{"compound": "K3Si3B2O10Cl", "space_group": "I-4", "method": "HSE06", "calculated Eg^dir [eV]": 6.79}
{"compound": "Li2CaCu2P2", "space_group": "R-3m", "method": "HSE06", "calculated Eg^dir [eV]": 1.87, "crystal density [g/cm3]": 3.70, "E_compound − E_competing phases [meV/atom]": -9}